Hf5TiC6 (space group C2/m) by DFT (r2SCAN) → unscreened plasma frequency ωp from the r²SCAN functional 3.66 eV, ρ(300 K) for 8 nm × 8 nm wire from r2SCAN 49.8 μΩ-cm, Ziman resistivity ρe-ph at T = 77 K (r²SCAN) 1.02 μΩ-cm, Drude momentum relaxation time at room temperature calculated with r²SCAN 24.5 fs, r2SCAN relative temperature coefficient of the electron-phonon resistivity, d(ln ρ)/dT, at room temperature 0.499 % per K, maximum-to-minimum directional resistivity ratio from the r²SCAN functional 1.02
AgGaTeSe (space group I2_12_12_1) by r2SCAN+rVV10 → compression modulus 52 GPa